Calculations on electrons as charge carriers in monoclinic TaSe3 (No. 11) with HSE06 + SOC yield a S (900 K, doping 1e+18 cm⁻³) of 2 μV/K, a S (900 K, doping 1e+19 cm⁻³) of 0 μV/K, a S (900 K, doping 1e+20 cm⁻³) of -22 μV/K and a S (900 K, doping 1e+21 cm⁻³) of -29 μV/K.
With r2SCAN, we obtain for triclinic YSc3(BO3)4 (No. 2) (T = 600 K) a lattice thermal conductivity κ_L of an individual 100 nm crystallite along the a axis of 3.7 W/(m K), a lattice contribution to the thermal conductivity along b within one grain of size 100 nm of 3.2 W/(m K) and an intragrain lattice thermal conductivity along c for a grain size of 100 nm of 3.3 W/(m K).